Simulation summary

r2SCAN meta-GGA gives a substitutional iron atom (FeGe) in diamond-cubic Ge (lowest formation energy configuration for each q) (remark: the spin is unsure) a principal value of the isotropic elastic dipole tensor, P, for q = -1 and EF = E_VBM (positive = expansive) of 0.4 eV.